HSE06 gives rhombohedral Cs₄CuRbSb₂ (R3̄m) (+2% uniaxial strain along [1-100], other dimensions held) an average nearest-neighbor distance ⟨dNN⟩ of 3.380 Å, a minimum first-shell distance around Sb of 2.523 Å and a longest Sb–neighbour distance in the first coordination sphere of 2.523 Å. r²SCAN predicts that trigonal BaCrO₈V₂ (P3̄m1) (on the lattice of BaMoV2O8) has an average nearest-neighbor distance ⟨dNN⟩ of 1.823 Å and a ⟨d⟩ from the Cr site to its 6 NNs of 1.909 Å. PBEsol predicts that tetragonal Co₄Fe₄N (I4/mmm) (+2.4% shear strain between [110] and [001]) has an average nearest-neighbor distance ⟨dNN⟩ of 1.995 Å, a minimum first-shell distance around Co of 1.837 Å and a longest Co–neighbour distance in the first coordination sphere of 3.166 Å. r²SCAN gives triclinic Ga₃W₂ (P1̄) (on the lattice of V2Ga3) an average nearest-neighbor distance ⟨dNN⟩ of 2.586 Å and a ⟨d⟩ from the W site to its 9 NNs of 2.689 Å. r²SCAN gives orthorhombic Ca₂MnO₃ (Immm) (+3.6% uniaxial strain along [010], other dimensions held) an average nearest-neighbor distance ⟨dNN⟩ of 2.290 Å, a minimum first-shell distance around O of 2.260 Å and a longest O–neighbour distance in the first coordination sphere of 2.446 Å. PBEsol predicts that orthorhombic CoPd (Pmma) (+3% biaxial strain in the (001) plane, other dimensions held) has an average nearest-neighbor distance ⟨dNN⟩ of 2.591 Å, a minimum first-shell distance around Co of 2.591 Å and a longest Co–neighbour distance in the first coordination sphere of 2.716 Å. HSE06 predicts that trigonal HfMgN₂ (P3m1) (-1.5% biaxial strain in the (11-20) plane, other dimensions held) has an average nearest-neighbor distance ⟨dNN⟩ of 2.044 Å, a minimum first-shell distance around Mg of 1.980 Å and a longest Mg–neighbour distance in the first coordination sphere of 2.133 Å. HSE06+D3 predicts that monoclinic C₂H₉N₄O₄As (Cc) (on the lattice of C2H9N4O4P) has an average nearest-neighbor distance ⟨dNN⟩ of 1.161 Å and a ⟨d⟩ from the As site to its 4 NNs of 1.645 Å.